Calculated properties

MnTh2N3 (space group Immm) was studied in PBEsol, where its average volume per atom equals 13.9 Å^3/atom. Within r2SCAN, VCo4 (space group I4/m) is found to have an average volume per atom of 11.2 Å^3/atom.